* fcc La (Fm3̄m), substitutional yttrium atom (YLa), 1 of 27 replaced: r2SCAN+SOC (remark: doubtful: the cells may differ in a second way, such as a distortion that only some of them made, so their differences needn't come from the stated change) electronic DOS in a window of about ±0.4 eV centered on the Fermi energy 1.530 states/eV per atom
* rhombohedral HfNbCN (R3m), neutral niobium antisite on the hafnium site (NbHf), 28-atom simulation cell: PBEsol electronic DOS in a window of about ±0.4 eV centered on the Fermi energy 0.320 states/eV per atom
* HfZrMo4 (F-43m), Cr substituting for Mo, 25% Cr: PBE electronic DOS in a window of about ±0.4 eV centered on the Fermi energy 0.693 states/eV per atom
* orthorhombic Sr₂HgBi₂ (Ibam): revTPSS electronic DOS in a window of about ±0.4 eV centered on the Fermi energy 0.216 states/eV per atom
* orthorhombic Fe₂PtNi₉ (Cmmm): PBE electronic DOS in a window of about ±0.4 eV centered on the Fermi energy 1.052 states/eV per atom, near-EF spin polarization -52.35 %, largest atomic spin magnetic moment 2.844 μB
* monoclinic HfTaSe₃Te (Pm), sulfur replacing selenium (SSe) (site 4 of 6), 1 of 12 replaced: PBE+D3(BJ) electronic DOS in a window of about ±0.4 eV centered on the Fermi energy 0.411 states/eV per atom
* trigonal InGaPSb (P3m1), (0001) biaxial strain ε∥ = +2%, ordered-cell indexing: LDA electronic DOS in a window of about ±0.4 eV centered on the Fermi energy 0.182 states/eV per atom
* hexagonal VNbC₂ (P6̄m2), sulfur replacing carbon (S_{C}), 1 of 18 replaced: r2SCAN electronic DOS in a window of about ±0.4 eV centered on the Fermi energy 0.688 states/eV per atom
* orthorhombic NbW₂MoSe₈ (Pmm2), neutral tungsten vacancy defect (VW) (site 2 of 2), 24-atom simulation cell: PBE electronic DOS in a window of about ±0.4 eV centered on the Fermi energy 0.628 states/eV per atom
* rhombohedral ScSbSeTe₂ (R3m), phosphorus replacing tellurium (PTe) (next to 3 Sc), 1 of 14 replaced: PBE+D3(BJ) (remark: doubtful) electronic DOS in a window of about ±0.4 eV centered on the Fermi energy 0.116 states/eV per atom
* rhombohedral Ti₂CN (R3̄m), neutral titanium vacancy defect (VTi), 28-atom simulation cell: PBEsol electronic DOS in a window of about ±0.4 eV centered on the Fermi energy 0.217 states/eV per atom
* Cu, neutral monovacancy (VCu), 27-atom simulation cell: PBEsol electronic DOS in a window of about ±0.4 eV centered on the Fermi energy 0.271 states/eV per atom